DFT results

| compound | method | remark | result |
|---|---|---|---|
| cubic Ge(110)/palmierite-type Ba<sub>3</sub>V<sub>2</sub>O<sub>8</sub>(01-12) | r2SCAN+rVV10 | - | interface separation energy 0.80 J/m^2; smallest cross-interface atomic separation 2.00 Å; interface dipole potential 2.17 eV |
| rhombohedral MgPdF<sub>6</sub>(01-12)/orthorhombic InGaN<sub>2</sub>(010) [wurtzite (10-10)] | r2SCAN+rVV10 | - | interface separation energy 1.06 J/m^2; smallest cross-interface atomic separation 2.07 Å; interface dipole potential 2.76 eV |
| Si(001)/ScSb interface | r²SCAN | - | interfacial energy γ 0.95 J/m^2 |
| SrZrO3/LaLu0.5Al0.5O3 heterostructure, coherently strained to (001)-oriented LaLu0.5Al0.5O3 | a dielectric-dependent hybrid + spin-orbit coupling | - | hole barrier from SrZrO3 into LaLu0.5Al0.5O3 -0.621 eV; theoretical band gap of SrZrO<sub>3</sub> 5.894 eV; theoretical band gap of LaLu0.5Al0.5O3 6.499 eV |
| pyrochlore-type La<sub>2</sub>Zr<sub>2</sub>O<sub>7</sub>(110)/face-centered cubic Rh(110) | r2SCAN+rVV10 | this method missed its lab check | bulk static ε<sub>r</sub> of the film material along the surface normal 28.1; bulk-crystal electronic permittivity of the film material in the film's out-of-plane direction 4.48 |
| Ge<sub>0.25</sub>Si<sub>0.75</sub>/Ge<sub>0.53125</sub>Si<sub>0.46875</sub> heterostructure, coherently strained to (001)-oriented Si | HSE06 + spin-orbit coupling | - | electron barrier from Ge0.25Si0.75 into Ge0.53125Si0.46875 0.111 eV; hole barrier from Ge0.25Si0.75 into Ge0.53125Si0.46875 -0.288 eV; theoretical band gap of Ge0.25Si0.75 0.935 eV; theoretical band gap of Ge0.53125Si0.46875 0.758 eV |
| amorphous HfSiO<sub>4</sub> with a crystalline Nb<sub>3</sub>W overlayer, interfacial oxygen 7 nm⁻² | r²SCAN | a learned potential made the glass; this method failed its lab check | effective gate work function φ<sub>m</sub>,eff 4.644 eV |
| β-Mn-type Mo<sub>3</sub>Al<sub>2</sub>C(100)/cubic TiN(100) | r2SCAN+rVV10 | - | interface separation energy 3.11 J/m^2; smallest cross-interface atomic separation 2.00 Å; contact potential difference Φ(Mo<sub>3</sub>Al<sub>2</sub>C) − Φ(TiN) 1.39 eV |
| loellingite FeAs<sub>2</sub>(101) contacted by tetragonal TiAlN<sub>2</sub>(001) [rock salt (100)] | r2SCAN+rVV10 with HSE06 band edges | this method failed a lab check: a barrier's change between two metals on one substrate | Schottky barrier Φ<sub>n</sub> 0.49 eV; Schottky barrier Φ<sub>p</sub> 0.83 eV |
| 1L-GeH/1L-In2Se3-tet | r2SCAN+rVV10 with HSE06 band edges | this method failed a lab check: barrier for holes | hole barrier from In<sub>2</sub>Se<sub>3</sub>-tet into GeH -0.381 eV |
| amorphous Ho<sub>0.8</sub>Sn<sub>0.2</sub>O<sub>1.6</sub> on a 4H-SiC substrate | r²SCAN | a learned potential made the glass | ρ (insulator) 8.237 g/cm³; high-frequency dielectric constant of the insulator 3.878 |
| AlGaN<sub>2</sub>(0001)/Sn<sub>4</sub>As<sub>3</sub> interface | r²SCAN | - | interfacial energy γ 1.13 J/m^2 |